Calculated properties

HISS predicts that O vacancy decorated with 2 H atoms near the (001) interface of monoclinic HfO$_{2}$ on amorphous SiO$_{2}$ (z = 2.0 Å into amorphous SiO$_{2}$, with z = 0 at interface 1) (remark: one site in one model; the passivant doesn't stay bonded at the defect; not checked against measurements) has a binding energy (positive if bound) relative to 2 free H atoms (Fermi level at the VBM of monoclinic HfO2) of 10.80 eV.